Calculated properties

We ran rev-vdW-DF2 on Ge4SSnTe4 (R3m) (+1.5% uniaxial strain along [11-20], other dimensions held) and found that its mean electron mass is 0.31 electron masses.